Computed values

Crystal, Symmetry, Case, Theory, E_f(VX) for the most electronegative element X [eV], Vacancy-induced change in total magnetic moment [μB]
B3CoW3, Cmcm, neutral boron vacancy, r2SCAN meta-GGA, 1.45, 0.00
C4Hf3W, Cmmm, neutral carbon vacancy, r2SCAN meta-GGA, 0.37, 0.00
CLu2ScSi, Cmcm, neutral carbon vacancy, r2SCAN meta-GGA, 1.83, 0.00
Mg2Ni3O6, C2/m, neutral oxygen vacancy, r2SCAN meta-GGA, 2.94, 0.00